According to r2SCAN+rVV10, AcTlCl (No. 166) has a volume of 31.0 Å³ per atom.
According to r2SCAN+rVV10, LuCsPo2 (No. 166) has a polonium 6p occupation number per atom of 4.8 and a Po 6p-band center vs. VBM (occupied states) of -1.89 eV.
At the r²SCAN level, Fr3B12H12Br (No. 166) shows a boron 2p occupation number per atom of 2.4, a hydrogen 1s occupation number per atom of 1.0, a H 1s-band center vs. VBM (occupied states) of -3.00 eV, a bromine 4p occupation number per atom of 5.8 and a Br 4p-band center vs. VBM (occupied states) of -0.26 eV.
At the r2SCAN+rVV10 level, Y2AlSb (Amm2) shows a free-carrier plasma energy without interband screening of 3.55 eV, a minimum Drude plasma frequency over polarization directions of 2.05 eV, a lowest volume plasmon energy Ep of 14.57 eV, a solar absorptance of an opaque sample of 54 %, a luminous transmittance T_lum for a 10 nm thin film of 37 % and a width of the photon-energy range with hyperbolic dispersion of 0.15 eV.